We ran r2SCAN+rVV10 on Bi substituting for Ti (Bi_Ti) in a sheet of TiSe2 (14.3% Bi) and found that its workfunction is 5.82 eV.
When a (001) slab of monoclinic CdHfO3 (No. 12) (14.1 Å film) is calculated with PBE, the surface energy is 0.82 J/m2.
We ran PBEsol on a (100) slab of tetragonal ordered GaP0.4As0.4Sb0.2 (No. 119) (4.0 Å film) and found that its ionisation energy is 4.63 eV.
We ran r²SCAN on N substituting for O (N_O) (4-fold site) in orthorhombic ordered Hf0.25Zr0.5Ti0.25O2 (No. 42) (1 in 16) and found that its total spin magnetic moment of the cell is 0.999 μ_B and its largest atomic spin magnetic moment is 0.501 μ_B.
When cubic ordered Mg0.25Zn0.75Se (No. 221) is calculated with PBE, the crystallographic density D_x is 5.634 g/cm³, the average nearest-neighbour interatomic distance is 2.704 Å, the unit-cell parameter a is 5.407 Å, the average nearest-neighbor distance around Mg (CN = 6) is 2.704 Å and the average nearest-neighbor distance around Zn (CN = 6) is 2.704 Å.
We ran PET-OMat-S (machine-learned potential) on monoclinic ordered Ta0.5Nb1.5PN (No. 6) (remark: doubtful: the cell and its end members may not have kept one structure) and found that its TaNb3N4–TaNb3P4 mixing energy (Pmm2 endmembers as reference) is 174 meV/atom.
When the (010) surface of SnGe2SeTe2 (Cm) (4.2 Å film) is calculated with PW91, the ionisation energy is 4.49 eV.
When a (010) slab of orthorhombic Bi2Se3 (No. 62) (8.2 Å film) is calculated with LDA (remark: doubtful: it includes the strain energy of another functional's geometry), the surface energy is 0.56 J/m2.
We ran optB88-vdW on a (10-10) slab of wurtzite InN (No. 186) (9.3 Å film) and found that its ionisation energy is 5.28 eV.
We ran LAK on a (001) slab of cristobalite-type GeO2 (No. 92) (5.5 Å film) and found that its CBM depth below vacuum is 5.90 eV.
We ran rev-vdW-DF2 on Pb substituting for Sb (Pb_Sb) in tetragonal TlSbO2 (No. 99) (under -2.25% of biaxial strain in the (001) plane (on the ordered crystal's own axes), 1 in 8) and found that its unit-cell parameter a is 3.715 Å and its average of the 4 shortest interatomic distances from the doping site is 2.327 Å.
We ran optB88-vdW on the (010) surface of Ti2HfCN2 (Imm2) (8.7 Å film) and found that its workfunction is 3.28 eV.
When orthorhombic Ru3Rh (No. 44) is calculated with LAK, the DOS within ~0.4 eV of E_F is 0.938 states/eV per atom.
When MoSi2-type Cr2Al is calculated with PET-OMat-S (machine-learned potential), the formation enthalpy is -0.13 eV/atom. In the lab, Cr2Al (I4/mmm) shows a formation enthalpy of -32.7 kJ/mol (C11).
When a (110) slab of cubic AlSb (8.8 Å film) is calculated with HSE06@PBE, the calculated E_g^dir is 1.897 eV. When bulk AlSb (zincblende, F-43m) is measured, the smallest direct gap is 2.3 eV (0 K, at zone centre).
We ran r²SCAN on a (100) slab of orthorhombic ordered In0.2Al0.8P0.6As0.4 (No. 44) (6.0 Å film) (remark: doubtful: it includes the strain energy of another functional's geometry) and found that its surface energy is 0.95 J/m2.
We ran revPBE on neutral interstitial Bi (Bi_i) in rhombohedral LaSc2BiO6 (No. 146) (30-atom cell) and found that its total spin magnetic moment of the cell is 1 μ_B and its largest atomic spin magnetic moment is 0.459 μ_B.
When Si substituting for Ga (site 1 of 2) in Ga2AlN3 (P63mc) (1 in 12) is calculated with PW91 (remark: doubtful: it includes the strain energy of another functional's geometry), the substitution energy E_sub is 0.23 eV.
When wurtzite CdSe is calculated with GLLB-SC, the calculated E_g^dir is 1.543 eV. As measured, CdSe (P63mc) has a band gap of 1.73 eV (bulk).
We ran PBEsol on a neutral Sb-on-In antisite (Sb_In) in a sheet of InSbSe3 (20-atom cell) (remark: doubtful) and found that its workfunction is 5.50 eV.
We ran PBE+D3(BJ) on In substituting for Nb (In_Nb) in trigonal NbWS2Se2 (No. 156) (1 in 4) and found that its DOS within ~0.4 eV of E_F is 0.284 states/eV per atom.
We ran PBE on a (110) slab of orthorhombic CoNiSi2 (No. 25) (6.6 Å film) and found that its workfunction is 4.81 eV.
We ran PBEsol on the (001) surface of MnP-type PdSi (Pnma) (9.1 Å film) and found that its surface energy is 1.81 J/m2.
We ran PBE+D3(BJ) on orthorhombic ordered Na0.5Li0.5AlSe2 (No. 20) (remark: doubtful: it includes the strain energy of another functional's geometry) and found that its formation enthalpy is -0.99 eV/atom.